DD-RSH-CAM gives Ta on Al's site in CuAu-ordered GaAlAs2 (space group P-4m2) (an ordered alloy) a nearest-neighbour Ta–As distance, charge state +2 of 2.48 Å, an off-center displacement of Ta (charge state +2) of 0.03 Å, a nearest-neighbour Ta–As distance, charge state +1 of 2.50 Å, an off-center displacement of Ta (charge state +1) of 0.03 Å, a nearest-neighbour Ta–As distance, charge state 0 of 2.52 Å and an off-center displacement of Ta (charge state 0) of 0.01 Å.